Computed values

HSE gives interstitial silver in MgZn7Se8 (space group F-43m) (ordered alloy) (remark: a lower state may be missing; this method missed its lab check) a most positive stable charge of 1 e and a minimum stable charge state of 0.00 e. HSE gives interstitial Zn in rhombohedral BaTiO3 (space group R3m) (remark: a lower state may be missing; a further charge may be stable; this method missed its lab check) a most positive stable charge of 2 e and a minimum stable charge state of 0.00 e. DD-RSH-CAM gives a substitutional chromium impurity at the aluminum site in InAl3P4 (space group P-43m) (ordered alloy) (remark: a charge may not be stable; this method missed its lab check) a most positive stable charge of 1 e. r2SCAN+rVV10 with HSE06 band edges gives a substitutional bismuth impurity at the tellurium site in Mg3CdTe4 (space group P-43m) (ordered alloy) (remark: a charge may not be stable; this method missed its lab check) a most positive stable charge of 3 e. DD-RSH-CAM gives a substitutional germanium impurity at the lanthanum site in rhombohedral perovskite LaAlO3 (remark: this method missed its lab check) a most positive stable charge of 1 e and a minimum stable charge state of -1 e. r2SCAN with HSE06 band edges predicts that a substitutional lead impurity at the aluminum site in InAl3As4 (space group P-43m) (ordered alloy) (remark: this method missed its lab check) has a most positive stable charge of 1 e and a minimum stable charge state of -1 e. DD-RSH-CAM gives a substitutional silver impurity at the indium site in In3AlAs4 (space group P-43m) (ordered alloy) a most positive stable charge of 0.00 e and a minimum stable charge state of -2 e. HSE gives interstitial ruthenium in normal spinel MgAl2O4 (remark: a lower state may be missing; a charge may not be stable; the carriers may be the host's own; this method missed its lab check) a most positive stable charge of 5 e.